Simulation summary

compound, case, method, remark, result
amorphous HfO2 film surface with an areal OH density of 6.7/nm², "reaction HfCl4 → HfCl3* + Cl* at a full inhibitor layer of 1,2,4-triazole (bound by triazole + OH* → C2H2N3* + H2O; 4.2 per nm²), 1.19 nm² of surface per supercell", r2SCAN+rVV10, one patch of a glass that a learned potential made, Bader partial charge on the reacting O atom in the transition-state structure -1.40 e; Bader partial charge on the reacting Cl atom in the transition-state structure -0.70 e
bare TiN(100), "reaction [CH3O3S]* + Ru(tmm)(CO)3 → [CH3O3S]Ru(tmm)(CO)2* + CO (Ru(tmm)(CO)3 = tricarbonyl(trimethylenemethane)ruthenium) at a full inhibitor layer of methanesulfonic acid (bound by MeSO3H → CH3SO3* + ½ H2; 5.6 per nm²), 1.78 nm² cell", r2SCAN+rVV10, -, Bader partial charge on the reacting O atom in the transition-state structure -1.39 e; Bader partial charge on the reacting Ru atom in the transition-state structure 0.84 e; Bader partial charge on the reacting C atom in the transition-state structure 1.18 e
amorphous InGaZnO4 film surface with an areal OH density of 6.9/nm², "reaction O-H* + Ru(EtCp)2 → O-Ru(EtCp)* + EtCpH (Ru(EtCp)2 = bis(ethylcyclopentadienyl)ruthenium) at a full inhibitor layer of aniline (bound by aniline + OH* → C6H6N* + H2O; 4.3 per nm²), 1.16 nm² of surface per supercell", r2SCAN+rVV10, one patch of a glass that a learned potential made; the slab has a lower form, Bader partial charge on the reacting O atom in the transition-state structure -1.23 e; Bader partial charge on the reacting H atom in the transition-state structure 0.10 e; Bader partial charge on the reacting Ru atom in the transition-state structure 0.80 e; Bader partial charge on the reacting C atom in the transition-state structure -0.01 e
amorphous SiO2 film surface with an areal OH density of 4.1/nm², "reaction O-H* + Mo(MeCp)(CO)2(NO) → O-Mo(CO)2(NO)* + MeCpH (Mo(MeCp)(CO)2(NO) = dicarbonyl(methylcyclopentadienyl)(nitrosyl)molybdenum) at a full inhibitor layer of acetic acid (bound by AcOH + OH* → C2H3O2* + H2O; 3.4 per nm²), 1.45 nm² of surface per supercell", r2SCAN+rVV10, one patch of a glass that a learned potential made; the slab has a lower form, Bader partial charge on the reacting O atom in the transition-state structure -1.47 e; Bader partial charge on the reacting H atom in the transition-state structure 0.46 e; Bader partial charge on the reacting Mo atom in the transition-state structure 1.71 e; Bader partial charge on the reacting C atom in the transition-state structure -0.22 e
bare (110) face of molybdenum, "reaction MoO2Cl2 → MoOCl2* + O* at a full inhibitor layer of 1-octanethiol (bound by OctSH → C8H17S* + ½ H2; 5.9 per nm²), less one molecule per cell,, 1.54 nm² of surface per supercell", r2SCAN+rVV10, "the inhibitors move aside, over an unknown barrier; the reference layer relaxed to a lower form", Bader partial charge on the reacting O atom in the transition-state structure -1.13 e
"amorphous Si2N2O with 1.7 NH2, 3.4 OH and 3.4 NH per nm²", "reaction O-[C3H9Si]* + Hf(NMe2)4 → O-Hf(NMe2)3* + [C3H9Si]NMe2 (Hf(NMe2)4 = tetrakis(dimethylamido)hafnium) at a full inhibitor layer of (dimethylamino)trimethylsilane (bound by SiMe3(NMe2) + H* → SiC3H9* + C2H7N; 2.5 per nm²), 1.18 nm² cell", r2SCAN+rVV10, an unconfirmed saddle; one patch of a glass that a learned potential made; the slab has a lower form, Bader partial charge on the reacting O atom in the transition-state structure -1.68 e; Bader partial charge on the reacting Si atom in the transition-state structure 2.96 e; Bader partial charge on the reacting Hf atom in the transition-state structure 2.40 e; Bader partial charge on the reacting N atom in the transition-state structure -1.23 e
"a-Al2O3, 7.2 OH·nm⁻², with O-Ru(C5H5)* from ruthenocene (O-H* + RuCp2 → O-Ru(C5H5)* + CpH)", "reaction Ru(C5H5)* + H2 → RuH(C5H5)* + H* (with that H on an atom that held the fragment), 1.11 nm² of surface per supercell", r2SCAN+rVV10, one patch of a glass that a learned potential made; the slab has a lower form, Bader partial charge on the reacting O atom in the transition-state structure -1.51 e; Bader partial charge on the reacting Ru atom in the transition-state structure 0.69 e
"amorphous WO3 slab with a surface OH density of 4.1 per nm², modeling the native oxide on tungsten", "reaction C5H13O3Si* + H2 → C5H14O3Si + H* at a full inhibitor layer of trimethoxy(propyl)silane (bound by Si(nPr)(OMe)3 + H* → SiC5H13O2* + CH4O; 2.0 per nm²), 1.46 nm² of surface per supercell", r2SCAN+rVV10, one patch of a glass that a learned potential made; the reference surface relaxed to a lower form, Bader partial charge on the reacting O atom in the transition-state structure -1.41 e; Bader partial charge on the reacting W atom in the transition-state structure 3.07 e